Simulation summary

rutile-phase TiO2, (001) film clamped to the lattice of RuO2, space group P42/mnm, the ideal rutile cell's axes a ≤ b, single domain at 0 K and fixed strain | r²SCAN+rVV10 with PBEsol's Born charges and ε∞ (remark: this method missed its lab check; undoped rutile TiO2 comes out much too soft) | average total (electronic + ionic) dielectric constant: 188 | zero-frequency dielectric constant for E ⊥ film plane: 247 | total (electronic + ionic) dielectric constant along a: 159 | static εr along b: 159 | total (ionic + electronic) dielectric constant in the c direction: 247
monoclinic (P21/c) HfO2 with Ca on 6.25% of the cation sites and compensating vacancies on 3.12% of the O sites, stress-free, one quasi-random Hf30Ca2O62 cell | LDA | direction-averaged clamped-strain static permittivity: 16.9 | lowest principal static dielectric constant at constant strain: 14.4 | intermediate principal value of the clamped static dielectric tensor: 17.6 | largest principal static dielectric constant at fixed strain: 18.8
t-phase HfO2 (space group P42/nmc) with 6.25 cation% Ce, clamped to the polar phase's (001) plane at -1% biaxial strain, in its own lowest orientation, one quasi-random Hf30Ce2O64 cell | r2SCAN (remark: the same calculation in r2SCAN+rVV10 missed its lab check) | direction-averaged clamped-strain static permittivity: 75.9 | static permittivity normal to the film at fixed strain, with its fourfold axis in the film's plane: 114.0 | lowest principal static dielectric constant at constant strain: 18.2 | intermediate principal value of the clamped static dielectric tensor: 94.5 | largest principal static dielectric constant at fixed strain: 115.0
oxygen-deficient Ga-doped rutile TiO2 (2 Ti-site Ga and 1 O vacancy in 8 f.u.), lowest arrangement found, (110) film at -2% biaxial strain, space group Cm, the ideal rutile cell's axes a ≤ b, single domain at 0 K and fixed strain | r²SCAN+rVV10 with PBEsol's Born charges and ε∞ (remark: this method missed its lab check; for one orientation of the dopants; undoped rutile TiO2 comes out much too soft) | average total (electronic + ionic) dielectric constant: 65.0 | zero-frequency dielectric constant for E ⊥ film plane: 121 | total (electronic + ionic) dielectric constant along a: 79.8 | static εr along b: 79.8 | total (ionic + electronic) dielectric constant in the c direction: 35.5
tetragonal (P42/nmc) HfO2:La with La at a cation-site fraction of 6.25% and compensating V_O at an O-site fraction of 1.56%, clamped to the polar phase's (111) plane at 0% biaxial strain, in its own lowest orientation, one quasi-random Hf30La2O63 cell | PBEsol (remark: the same calculation in r2SCAN+rVV10 missed its lab check; the tetragonal cell is distorted, and is tetragonal only on average) | direction-averaged clamped-strain static permittivity: 34.1 | clamped out-of-plane static dielectric constant, with the fourfold axis tilted about 55° from the normal: 36.5 | lowest principal static dielectric constant at constant strain: 24.4 | intermediate principal value of the clamped static dielectric tensor: 31.5 | largest principal static dielectric constant at fixed strain: 46.5
tetragonal (P42/nmc) Hf0.5Zr0.5O2:Al with Al at a cation-site fraction of 6.25% and compensating V_O at an O-site fraction of 1.56%, clamped to the polar phase's (111) plane at +1% biaxial strain, in its own lowest orientation, one quasi-random Hf15Zr15Al2O63 cell | r²SCAN+rVV10 (remark: this method missed its lab check; the tetragonal cell is distorted, and is tetragonal only on average) | direction-averaged clamped-strain static permittivity: 41.4 | clamped out-of-plane static dielectric constant, with the fourfold axis tilted about 55° from the normal: 41.9 | lowest principal static dielectric constant at constant strain: 18.6 | intermediate principal value of the clamped static dielectric tensor: 49.6 | largest principal static dielectric constant at fixed strain: 56.0
P42/nmc HfO2 containing 6.25 cation% Y, 6.25 cation% Sc and compensating vacancies on 3.12% of O sites, stress-free, one quasi-random Hf28Y2Sc2O62 cell | r2SCAN (remark: the same calculation in r2SCAN+rVV10 missed its lab check; the tetragonal cell is distorted, and is tetragonal only on average) | direction-averaged clamped-strain static permittivity: 26.7 | lowest principal static dielectric constant at constant strain: 22.1 | intermediate principal value of the clamped static dielectric tensor: 27.7 | largest principal static dielectric constant at fixed strain: 30.2
tetragonal (P42/nmc) HfO2 with uncompensated O vacancies on 3.12% of the O sites, stress-free, Hf32O62 cell | r²SCAN+rVV10 (remark: this method missed its lab check; functionals disagree widely) | direction-averaged clamped-strain static permittivity: 73.0 | lowest principal static dielectric constant at constant strain: 17.4 | intermediate principal value of the clamped static dielectric tensor: 100.1 | largest principal static dielectric constant at fixed strain: 101.6
ZrO2 with the monoclinic P21/c structure and 6.25% cationic substitution by Ce, clamped to the polar phase's (001) plane at +1% biaxial strain, in its own lowest orientation, one quasi-random Zr30Ce2O64 cell | LDA (remark: not checked against measurements) | direction-averaged clamped-strain static permittivity: 20.9 | zero-frequency out-of-plane permittivity, strain-clamped, with the long axis along the film normal and an in-plane twofold axis: 17.3 | mean electronic dielectric constant: 5.47 | lowest principal static dielectric constant at constant strain: 17.1 | intermediate principal value of the clamped static dielectric tensor: 22.2 | largest principal static dielectric constant at fixed strain: 23.5
Sr-doped polar orthorhombic HfO2 (Pca2₁) with Sr on 6.25% of cation sites and charge-compensating vacancies on 3.12% of O sites, (001) film at -2% biaxial strain, one quasi-random Hf30Sr2O62 cell | PBEsol (remark: not checked against measurements) | direction-averaged clamped-strain static permittivity: 21.1 | low-frequency dielectric constant along the growth direction at constant strain: 22.8 | mean electronic dielectric constant: 5.04 | ε11^S (static, a = long axis): 19.1 | static dielectric constant along b at fixed strain: 21.3 | low-frequency dielectric constant along [001], the polar axis, at constant strain: 22.8
rock-salt MgO supercell with 4 of its 16 Mg atoms replaced by Be, one quasi-random cell, (001) film at 0% biaxial strain, space group P1, pseudocubic axes a ≤ b, single domain at 0 K and fixed strain | LDA (remark: the same calculation in r2SCAN+rVV10 missed its lab check; r2SCAN+rVV10 misses the rise in permittivity seen in real (Be,Mg)O films) | average total (electronic + ionic) dielectric constant: 9.80 | zero-frequency dielectric constant for E ⊥ film plane: 10.0 | total (electronic + ionic) dielectric constant along a: 9.45 | static εr along b: 9.93 | total (ionic + electronic) dielectric constant in the c direction: 10.0
tetragonal (P42/nmc) ZrO2:Nd with Nd at a cation-site fraction of 18.8% and compensating V_O at an O-site fraction of 4.69%, stress-free, one quasi-random Zr26Nd6O61 cell | r2SCAN (remark: the same calculation in r2SCAN+rVV10 missed its lab check; the tetragonal cell is distorted, and is tetragonal only on average; nearer to cubic than to tetragonal) | direction-averaged clamped-strain static permittivity: 33.6 | lowest principal static dielectric constant at constant strain: 28.8 | intermediate principal value of the clamped static dielectric tensor: 32.7 | largest principal static dielectric constant at fixed strain: 39.2